Os₂P₂NCl (Pc, no. 7); LDA; bulk modulus K: 217 GPa
In₂PSb (112̄0) (R3m, no. 160), 4.4 Å thin film; r²SCAN; VBM depth below vacuum: 5.27 eV
CaCu₂O₃ (Pmmn, no. 59), Li on the Cu site, 1/8 substitution; GGA-PBE; unit cell dimension a: 4.144 Å; lattice parameter b: 10.13 Å; unit-cell parameter c: 3.634 Å; mean dopant-site bond length (CN = 4): 2.083 Å; relative change in volume per atom: -0.963 %
SrCaMg₄ (P6₃mc, no. 186); PBE+D3(BJ) (remark: doubtful); electronic DOS in a window of about ±0.4 eV centered on the Fermi energy: 0.742 states/eV per atom
SnSi2Ge3 (Imm2), (010) surface, 18.2 Å film, hydrogen-capped; LAK; electron affinity: 3.29 eV
InGaAs₂ (P3m1, no. 156); GGA-PBEsol; unit cell dimension a: 4.147 Å; unit-cell parameter c: 6.851 Å
KFeSe₂ (C2/c, no. 15), neutral Fe vacancy, relative to the pure elements, supercell of 32 atoms; r²SCAN; E_form: 3.20 eV
Bi₂Sb₂SeTe₅, neutral Se-on-Te antisite (next to 1 Bi and 2 Sb) in a sheet, 20-atom supercell; PW91 (remark: doubtful); electron affinity: 4.63 eV